Calculated properties

Q: What does r2SCAN+rVV10 give for the band of the antisymmetric Ru-C stretch of CH bonded to two C and Ru (one mode per cell) at the reacting site after the step O-H* + Ru(EtCp)(dmpd) → O-Ru(EtCp)* + Hdmpd (dmpd = 2,4-dimethylpentadienyl) on α-cristobalite SiO2(101) with 4.9 single silanols per nm² (1.6 nm² cell) (remark: the product may have lower forms)?
A: The d_avg of the bonds involved in the stretching mode is 2.095 Å, the axial component of the bond's Cartesian interatomic force constant is 9.5 eV/Å² and the portion of the band attributable to the stated motion is 51 %.